Computed values

A neutral Nb antisite on the Ir site (Nb_{Ir}) in Ir2Nb3Ti3 (R32, No. 155) (32-atom simulation cell) was studied in MS-PBEl, where its average DOS within approximately ±0.4 eV of the Fermi level equals 0.913 states/eV per atom. The (010) surface of Au2Ag7Ga2 (C2/m) (8.0 Å film) was studied in HSE06 (remark: doubtful: it includes the strain energy of another functional's geometry), where its E_surf equals 1.03 J/m^2. Within CHGNet 0.3.0 (machine-learned potential), FeBiScMnO6 (R3, No. 146) is found to have an ω_max(Γ) of the simulation cell of 489.7 cm⁻¹. Within r2SCAN-L, SnCu2Sr (R-3m, No. 166) is found to have a calculated Eg of 0.00 eV. Within r2SCAN+rVV10+SOC, Pb substituting for Mg (next to 8 Pt and 4 Zn) in Mg3Pt4Zn (C2/m) (1 in 12) (remark: doubtful: it includes the strain energy of another functional's geometry) is found to have a substitutional energy of 2.28 eV. CoSrO6At (P312, No. 149) was studied in r²SCAN, where its hole effective mass (harmonic mean over directions) equals 3.415 m_0. Within HSE06, a Mo-on-Ti substitution (Mo_{Ti}) (6-fold site) in NiTi3Ge2Si2 (Pm, No. 6) (sublattice concentration 1/12) is found to have a substitutional energy of 0.67 eV. Within PBEsol+SOC, the (100) surface of CoPt3Ni2 (C2/m) (6.5 Å film) is found to have an average DOS within approximately ±0.2 eV of the Fermi level of 1.555 states/eV per atom, a maximum atom-resolved spin moment of 2.004 μ_B and a magnitude of the largest atomic orbital magnetic moment of 0.132 μ_B. A neutral O vacancy (V_{O}) (site 1 of 2) in LiBC2O4F2 (Cmcm, No. 63) (vs. pure elements, 40 atoms/cell) was studied in r²SCAN, where its formation energy equals 4.96 eV. An As-on-N substitution (As_{N}) (next to 3 Ga and 1 In) in AlGa3In4N8 (Cmm2, No. 35) (sublattice concentration 1/16) was studied in PBEsol, where its substitutional energy equals 2.08 eV. Within r2SCAN+rVV10, Ta substituting for Hf in Hf2NbC3 (P-3m1) (1 in 8) (remark: doubtful: it includes the strain energy of another functional's geometry) is found to have a substitutional energy of 0.74 eV. Within RS-DDH, a Sb-on-Nb substitution (Sb_{Nb}) in fergusonite NbLuO4 (C2/c, No. 15) (sublattice concentration 1/4) is found to have a calculated largest eigenvalue gap in the neighborhood of the Fermi level of 5.384 eV and a calculated ε(lowest unoccupied) − ε(highest occupied) of 5.384 eV. a (11-20)-oriented ZnRu4V3 surface (R-3m, No. 166) (6.3 Å thick film) was studied in HISS (remark: doubtful: it includes the strain energy of another functional's geometry), where its E_surf equals 3.01 J/m^2. Al2NiPd3Zr2 (P3m1, No. 156) was studied in r²SCAN, where its atomic volume equals 16.5 Å³ per atom. Within HSE12, an As-on-S substitution (As_{S}) in Pt4SSe6Te (P1, No. 1) (sublattice concentration 1/4) is found to have an average DOS within approximately ±0.4 eV of the Fermi level of 0.081 states/eV per atom. a (1 0 1)-oriented AlTi5Sb2 surface (I4/mcm, No. 140) (11.5 Å thick film) was studied in HISS (remark: doubtful: it includes the strain energy of another functional's geometry), where its E_surf equals 1.73 J/m^2. Within SG4, an Al-on-Ge substitution (Al_{Ge}) (next to 2 Ge, 5 Hf and 4 Mo) in Mo5Hf5Ge6 (P321, No. 150) (sublattice concentration 1/12) (remark: doubtful: the average over energy may be far from the value at the Fermi level itself, and can even change the other way) is found to have an average DOS within approximately ±0.4 eV of the Fermi level of 0.671 states/eV per atom. Within r2SCAN+D3(BJ)+SOC, Pt5YAs (P4/mmm, No. 123) is found to have an average DOS within approximately ±0.4 eV of the Fermi level of 0.257 states/eV per atom. Y5PdTe4 (I4/m) was studied in r2SCAN+SOC, where its average DOS within approximately ±0.2 eV of the Fermi level equals 0.728 states/eV per atom. Within HSE06, YSc4AlN6 (C2/m) is found to have a hole effective mass (harmonic mean over directions) of 0.361 m_0. Within r²SCAN, Cu4La2AsP3 (Amm2, No. 38) is found to have an atomic volume of 17.5 Å³ per atom. Within r2SCAN+D4, the neutral O interstitial (O_{i}) in UB2 (P6/mmm, No. 191) (36-atom cell, U-rich growth conditions) (remark: doubtful: it includes the strain energy of another functional's geometry) is found to have a formation energy of -0.50 eV. Within r2SCAN+D3(BJ)-ATM, BaI4 (P-1, No. 2) (remark: doubtful) is found to have a hole effective mass (harmonic mean over directions) of 1.310 m_0. Within LDA, a neutral La vacancy (V_{La}) (next to 1 P and 5 Se) in La5PSe4 (I4/mmm, No. 139) (30-atom simulation cell) is found to have an average DOS within approximately ±0.4 eV of the Fermi level of 0.402 states/eV per atom. a (1 0 0)-oriented VNbTi2O8 surface (Imm2, No. 44) (9.8 Å thick film) was studied in MS-B86bl, where its net magnetization equals 0.17 Bohr magnetons per atom. A thin film exposing the (100) face of Co2Ge (≈7 Å thick, Co → Pt substitution at the outermost Co sites) was studied in HISS, where its net magnetization equals 0.94 Bohr magnetons per atom. Within r²SCAN, a La-on-Y substitution (La_{Y}) in alpha-YC2 (sublattice concentration 1/8) is found to have a substitutional energy of 0.43 eV. a (11-20)-oriented NiCaSi2 surface (P6_3/mmc, No. 194) (9.6 Å thick film) was studied in PBEsol, where its electron work function equals 4.02 eV. Within r²SCAN, a neutral As vacancy (V_{As}) (next to 3 Ge) in BeNa2GeAs2 (P3m1, No. 156) (vs. pure elements, 54 atoms/cell) is found to have a formation energy of 2.50 eV. Within PBEsol+DMFT, the (110) surface of ScFeIrRh (F-43m) (6.5 Å film) is found to have a largest persistent d-electron local moment in the paramagnet of 2.832 μ_B and a largest instantaneous d-shell magnetic moment of 2.986 μ_B. a (1 0 0)-oriented PdCo2Ti2 surface (P4/mbm, No. 127) (13.5 Å thick film) was studied in r²SCAN, where its calculated Eg equals 0.00 eV. Within PBEsol, InY4Se2S (I4/mmm, No. 139) is found to have a bulk modulus B0 of 77 GPa.